Computed values

Crystal & Case & Method & Remark & Classical barrier for electron capture at charge state -3 (configuration-coordinate diagram) [eV] & Marcus barrier for electron capture in charge state -3 [eV] \\
\hline
monoclinic HfO2 & hafnium-site vacancy, N↑ − N↓ equivalent to 1 μB at q = -3 and 0 μB at q = -4 & DD-r2SCAN & one charge is never the lowest (negative U); the carrier changes its orbital on the way; such barriers missed their lab check, and real ones can be far lower & 0.94 & 1.08 \\